Simulation summary

Calculations on calcium lanthanum vanadium oxide (Ca$_{4}$LaV$_{3}$O$_{13}$) (P2$_{1}$/m) with r²SCAN+U yield a net magnetic moment of 0.00 μB/atom.
With r2SCAN meta-GGA, we obtain for zirconium nitride (Zr$_{19}$N$_{20}$) (I4/m) a net magnetic moment of 0.00 μB/atom.
Calculations on RaLaYSnOS (P4/nmm) with r²SCAN+rVV10 yield a net magnetic moment of 0.00 μB/atom.
Calculations on HfAgAsO (P4/nmm) with r2SCAN meta-GGA yield a net magnetic moment of 0.00 μB/atom.
With r2SCAN meta-GGA, we obtain for nickel ruthenium silicide (Ni$_{2}$RuSi$_{6}$) (P$\bar{3}$m1) a net magnetic moment of 0.00 μB/atom.
Calculations on CsSiAsTe (P$\bar{4}$3m) with r2SCAN meta-GGA yield a net magnetic moment of 0.00 μB/atom.
Calculations on NaNi$_{2}$SbAs$_{2}$ (P6$_{3}$/mmc) with r2SCAN meta-GGA yield a net magnetic moment of 0.00 μB/atom.
Calculations on cesium magnesium sulfide (Cs$_{2}$MgS$_{3}$) (Cc) with r²SCAN+rVV10 yield a net magnetic moment of 0.00 μB/atom.